Computed values

r2SCAN gives CaFeN (P42/mmc) a V/N of 16 Å3/atom. r2SCAN predicts that InRbS$_{2}$ (I4/mcm) has an O$_{2}$ mass uptake (step 1) of 8.1 %. r²SCAN+rVV10 gives ThRaBr$_{6}$ (P4$_{2}$/mcm) a ΔH$_{f}$ of -2.1 eV per atom. r2SCAN gives AlZr$_{3}$C$_{2}$ MAX phase (P6$_{3}$/mmc) a magnetic moment of 0.0 μ_B/atom.